First-principles data

We ran SG4 on the (001) facet of BaSrGe₃ (Cmcm, no. 63) (thickness t = 8.4 Å) (remark: doubtful: it includes the strain energy of another functional's geometry) and found that its surface formation energy is 0.63 J/m^2.